- rhombohedral MgZr3Rh4 (#166), V_Mg^0, 32-atom simulation cell: PBEsol average DOS within approximately ±0.4 eV of the Fermi level 0.729 states/eV per atom
- cubic BaRu4Sb12 (#204), Os_Ru, 1 of 8 replaced: r2SCAN a-axis length 9.382 Å, ⟨d⟩ from the doped site to its 6 NNs 2.650 Å, volume change per atom 0.116 %
- tetragonal Ba2Ag4Sn3Bi (#115), Ag_Sn^0 (5-fold site), 30-atom simulation cell: r2SCAN average DOS within approximately ±0.4 eV of the Fermi level 0.425 states/eV per atom
- BaMnFeP2, (100) surface slab, ca. 8 Å thick, outermost manganese exchanged for vanadium: HSE06 theoretical bandgap energy 0.00 eV
- tetragonal Sc2ZrPd3(110) surface (#123), 9.1 Å thick: PBEsol WF 3.71 eV
- monoclinic VMo4(001) surface (#12), 8.0 Å thick: PBEsol surface energy γ 3.52 J/m^2
- monoclinic Cs2SiH2F4(010) surface (#12), 11.8 Å thick: r2SCAN height difference between the highest and lowest nuclei in the film 10.97 Å, min. internuclear distance 1.518 Å
- tetragonal HfAgZn (#107), H_i^0, relative to the pure elements, supercell of 27 atoms: PBEsol formation energy -0.41 eV
- monoclinic AlGaSe2 (#8): SCAN+rVV10 (remark: doubtful: the cell isn't fully relaxed) atomic volume 24.8 A^3/atom
- monoclinic Zr5NbC5 (#12): r²SCAN+SOC (remark: doubtful: it includes the strain energy of another functional's geometry) heat of formation -0.93 eV per atom
- cubic V6IrAu (#200), v_Au^0, relative to the pure elements, supercell of 32 atoms: r²SCAN+rVV10+SOC formation energy 3.97 eV
- monoclinic Sr2SI2 (#12): PET-OMAD-S+D3(BJ) (machine-learned potential) B_0 24 GPa
- monoclinic thallium metaphosphate (#14): HSE12s theoretical bandgap energy 5.10 eV
- ZrV6MnFe (Cm): HSE06 theoretical bandgap energy 0.00 eV
- FePd2O6, sheet: PBEsol+SOC largest atomic spin magnetic moment 1.803 μ_B, maximum absolute site-resolved orbital moment m_orb 0.086 μ_B
- trigonal PtCu2Al2 (#156), V_Al^0 (8-fold site), 30-atom simulation cell: HSE06 average DOS within approximately ±0.4 eV of the Fermi level 0.282 states/eV per atom